When tetragonal ZnPbP₂ (P4̄m2) is calculated with DFT (PBEsol), the frequency of the lowest Γ-point optical mode (negative values denote imaginary frequencies) is 62.65 cm⁻¹.